DFT results

NiSi (space group Pnma), free-standing 3 nm thick (010) film, 18 atomic layers, 300 K, current along [100]; PBEsol on rescaled r²SCAN geometries (remark: not checked against measurements); ballistic-limit G/W: 22.3 G₀/nm; Sharvin conductance per unit cross section G_Sh/A: 0.578 ×10¹⁵ S/m²; ballistic G/A as a fraction of the bulk value: 0.883; (σ/τ)/(σ/τ)_bulk at equal constant τ: 0.711
InGaZnO₄ (amorphous, low density, 5.24 g/cm³), Zn atom (bonded to 3 O; 3.12 Å from the defect) at an O vacancy (charge +2; the missing O was bonded to 1 In, 1 Ga and 1 Zn; nearest metals In at 1.8 Å, Zn at 2.1 Å, Ga at 2.5 Å, Zn at 2.8 Å and Zn at 3.1 Å); DFT (r2SCAN) (remark: not checked against measurements; a learned potential made the glass; includes a lasting rearrangement of the glass; without the cell's charged background, about 0.2 eV higher per unit of positive charge; with the core hole its sign may differ); ΔE_B(Zn 1s, initial state) with respect to the pristine-film Zn average: 0.38 eV; initial-state Zn 1s core-level shift (CLS) from the same atom's binding energy in the pristine structure: 0.18 eV
freestanding (010)-oriented Hf₀.₅Zr₀.₅O₂ thin film 6 cation layers thick, cut from the ferroelectric orthorhombic Pca2_1 phase, polar axis c, Hf and Zr in alternate planes, in-plane lattice relaxed, with areas as cut, bare; r²SCAN+rVV10 (remark: not checked against measurements; the k-mesh can miss a band edge); average ionization potential of the two surfaces: 7.45 eV; electron affinity E_vac − E_C (avg. of both sides): 3.29 eV; computed bandgap (counting any surface states): 4.16 eV
amorphous SiOₓ with x = 1.75 (modelled as Si40O70), reaction Si-O + H2O → Si-OH + H-O of one molecule with one Si-O bond, at one 1.62 Å bond picked as typical, with the attacked Si bonded to 4 O, and the leaving O to 2 Si at an angle of 127° to the bond; rev-vdW-DF2 on r²SCAN+rVV10 geometries (remark: not checked against measurements; the glass is a bond-switching model); energy of the pre-reaction complex relative to the gas-phase molecule and the bare glass: -0.35 eV
dried a-SiO₂ with strained, exposed Si atoms and 1.4 free OH groups per nm², C atom (bonded to 2 H, C and Ru, and to Si of the surface) of intact adsorbed (2,4-dimethylpentadienyl)(ethylcyclopentadienyl)ruthenium, θ = 0.69 nm⁻²; r²SCAN ΔSCF on r²SCAN+rVV10 geometries (remark: not checked against measurements; one small patch, and a learned potential made the glass; the surface is metastable, as it has a lower form); core-level C 1s binding-energy shift (relative to C bonded to 2 H, C and Ru in gaseous Ru(EtCp)(dmpd)): 1.86 eV; initial-state part of the C 1s shift (relative to C bonded to 2 H, C and Ru in gaseous Ru(EtCp)(dmpd)): 2.34 eV; final-state (screening) part of the C 1s shift (relative to C bonded to 2 H, C and Ru in gaseous Ru(EtCp)(dmpd)): -0.48 eV
amorphous organosilicate dielectric (SiCOH) averaging 0.33 methyl groups per silicon atom (simulated as Si₃₀C₁₀O₅₅H₃₀), one CO2 molecule, bottleneck geometry for a single cell: centre to nearest atom of the empty glass 2.36 Å, shortest guest–glass separation O···H 2.35 Å; r²SCAN+rVV10 (remark: the glass is a bond-switching model; one of the path's saddles is unconfirmed, so the barrier may be too low); jump distance: 3.3 Å; largest net atomic displacement in the glass network on barrier crossing: 1.3 Å; E_m of that single hop from its higher-energy site (coarser settings): 0.33 eV; energy barrier for that single jump from its lower-energy side at coarser settings: 0.40 eV
amorphous oxide with a metal composition of In:Ga:Zn = 1:3:6, O atom (neighbours Zn at 1.94 Å (which has 4 O), Zn at 1.95 Å (5 O), Zn at 1.97 Å (4 O), In at 2.08 Å (6 O)), melt-quench model no. 2, without defects, 1 eV smearing, energy calibration from the experimental ZnO peak position; r²SCAN with half a core hole (remark: not checked against measurements; a learned potential made the glass); O K-edge absorption cross section at the 1st of 2 peaks: 1.05 Mb; absolute height of the 2nd of 2 peaks in the oxygen K-edge absorption spectrum: 1.24 Mb
As1 Ga1 (space group F4̄3m), substitutional Mg on the Ga site at a perfect screw dislocation, Burgers vector 1/2⟨110⟩, line along ⟨110⟩, core structure: glide set, reconstructed with a double period, one defect per 16.0 Å of line; DFT (r2SCAN) (remark: not checked against measurements); (+1/-1) transition level above the bulk valence band maximum for the defect at the dislocation core: 0.17 eV